Calculated properties

Calculations on Ba$_{3}$Sn$_{3}$Bi$_{4}$ (space group R-3m) with DFT-r2SCAN yield a formation energy of -0.6 eV per atom.

With DFT-r2SCAN, we obtain for ThZr$_{5}$Ni$_{2}$ (space group Amm2) a formation energy of -0.2 eV per atom.